{"formula": "quartz (SiO2)", "sg": "P3221", "case": "Sb on the Si site (SbSi), spin state with total moment 0 μB for defect charge +1 and 1 μB for defect charge 0", "xc": "HSE", "remark": "one vibration describes it poorly; such values missed their lab check", "Huang-Rhys parameter for charge state +1, from the relaxed geometry of charge state 0": 79, "energy of the effective phonon mode at charge +1, 1D configuration coordinate for the +1/0 transition [meV]": 22, "Huang-Rhys parameter for charge state 0, from the relaxed geometry of charge state +1": 52, "energy of the effective phonon mode at charge 0, 1D configuration coordinate for the +1/0 transition [meV]": 27, "emission bandwidth at 0 K for electron capture by a center of charge +1 [eV]": 0.50, "FWHM at 0 K of the luminescence from hole capture by a centre of charge 0 [eV]": 0.63}